- rhombohedral S1 Sb1 Sc2 (R-3m): SevenNet-l3i5 (machine-learned potential) bulk modulus B 89 GPa
- orthorhombic Ba3 Ge4 (Immm): optB88-vdW (remark: doubtful: it includes the strain energy of another functional's geometry) E_form -0.60 eV atom⁻¹
- orthorhombic rubidium metavanadate (Pbcm), (010) surface, film thickness 5.7 Å: mBEEF E_vac − E_CBM 3.29 eV
- InBP2 (R3m), S substituting for P (next to 3 B), 6.25% S: r2SCAN+SOC (remark: doubtful: the cells may differ in a second way, such as a distortion that only some of them made, so their differences needn't come from the stated change) mean density of states in a window of roughly ±0.4 eV centred on EF 0.161 states/eV per atom
- rhombohedral Au2 Mg4 Sn1 (R-3m), In incorporated on the Sn sublattice, 1/4 substitution: DFT-HSE06 mean density of states in a window of roughly ±0.4 eV centred on EF 0.299 states/eV per atom
- M-yttrium orthotantalate (C2/c), (110) surface, film thickness 9.5 Å: DFT-PBEsol E_vac − E_CBM 1.52 eV
- orthorhombic Ag1 Cu2 Ga1 S4 (Pmn21), neutral vacant Cu site, 32-atom host supercell: optB88-vdW mean density of states in a window of roughly ±0.4 eV centred on EF 0.720 states/eV per atom
- tetragonal In2 Mg9 Sn1 (P4/mmm), Cd incorporated on the Mg sublattice (site 1 of 4), 1/36 substitution: PET-OMat-S (machine-learned potential) substitution energy 0.04 eV
- cadmium germanium diphosphide chalcopyrite, Na incorporated on the Cd sublattice, 1/10 substitution: DFT (LDA) (remark: doubtful: it includes the strain energy of another functional's geometry) substitution energy 0.94 eV
- monoclinic Al3 Ga1 In2 N7 Y1 (Cm): HSE12s (remark: doubtful: it includes the strain energy of another functional's geometry) ΔH_mix relative to In3GaAl3N7 (Cm) and Y3GaAl3N7 (Cm) -2.983 meV atom⁻¹
- monoclinic I6 Lu1 Sb1 (C2), 2D sheet, 2L: MACE-MPA-0+D3(BJ) (machine-learned potential) cleavage energy Ecl 0.20 J m⁻²
- tetragonal Cu1 Ga1 Zr4 (P4/mcc), (101) surface, film thickness 6.1 Å: DFT-PBEsol E_vac − EF 3.67 eV
- tetragonal As1 Ba2 (I4/mmm), Pb incorporated on the As sublattice, 1/10 substitution: DFT-r2SCAN mean density of states in a window of roughly ±0.4 eV centred on EF 0.470 states/eV per atom
- trigonal Cl6 In1 Ni1 Rb1 (P312), (11-20) surface, film thickness 12.7 Å: DFT-PBEsol largest on-site spin moment 1.460 μ_B
- monoclinic Ca2 Sr5 (C2/m), neutral vacant Sr site (site 3 of 3), Ca-rich environment, 28 atoms per supercell: DFT-PBEsol formation energy 1.09 eV
- tetragonal Al4 In1 P5 (I-4), (100) surface, film thickness 17.5 Å: DFT-r2SCAN ionization potential 5.24 eV
- cubic In2 N1 Sc6 (Fm-3m): PET-MAD-S 1.6 (machine-learned potential) V/N 20.2 Å^3/atom
- orthorhombic Cd1 Na1 O4 V1 (Cmcm), S incorporated on the O sublattice (2-fold site), 1/16 substitution: DFT-PBEsol substitution energy 2.38 eV
- monoclinic Pb3 Se4 Sn1 (C2/m): r2SCAN+rVV10 V/N 28.4 Å^3/atom
- Ti4SnPN2 (P-6m2): DFT-PBEsol mean density of states in a window of roughly ±0.2 eV centred on EF 0.519 states/eV per atom
- scandium(III) iodide, Y incorporated on the Sc sublattice in a sheet, 1/8 substitution: DFT-r2SCAN substitution energy -0.76 eV
- GeO2 (Pnma), Ga substituting for Ge, 1 in 8: DFT-r2SCAN substitution energy 1.84 eV
- tetragonal Co8 Ga1 (I4/mmm): PBEsol+DMFT largest lasting magnetic moment of any d shell in the paramagnetic regime 0.706 μ_B, largest instantaneous d-shell magnetic moment 1.578 μ_B
- tetragonal La1 Pd2 Sc1 (P4/mmm), (110) surface, film thickness 4.8 Å: DFT-HSE06 mean density of states in a window of roughly ±0.2 eV centred on EF 0.574 states/eV per atom
- orthorhombic Be2 Hf1 (Cmmm): PET-OMAD-S (machine-learned potential) V/N 12.9 Å^3/atom
- monoclinic Mo1 Ta3 (P21/m), (100) surface, film thickness 10.6 Å: DFT-PBEsol mean density of states in a window of roughly ±0.2 eV centred on EF 1.028 states/eV per atom
- keithconnite (Pd20Te7), Au incorporated on the Pd sublattice (site 3 of 4), 1/20 substitution: r2SCAN+SOC mean density of states in a window of roughly ±0.4 eV centred on EF 0.436 states/eV per atom
- chalcopyrite silver indium disulfide (I-42d), Ta incorporated on the Ag sublattice, 1/10 substitution: DFT (LDA) (remark: doubtful: it includes the strain energy of another functional's geometry) substitution energy 1.92 eV
- orthorhombic Cd1 Hg2 Se4 Sn1 (Pmn21), (010) surface, film thickness 15.0 Å: DFT-r2SCAN surface formation energy 0.14 J m⁻²
- ZnLaSn (I4/mmm): DFT-PBEsol (remark: doubtful: it relaxed to a cell whose proportions differ from the given one's by over 8%) theoretical band gap 0.00 eV
- tetragonal trititanium aluminide (I4/mmm), neutral interstitial B atom, 36-atom host supercell: DFT-r2SCAN mean density of states in a window of roughly ±0.4 eV centred on EF 0.960 states/eV per atom
- rhombohedral Lu1 O2 Sc1 (R-3m), (11-20) surface, film thickness 6.9 Å: DFT (LDA) (remark: doubtful: it includes the strain energy of another functional's geometry) surface formation energy 1.23 J m⁻²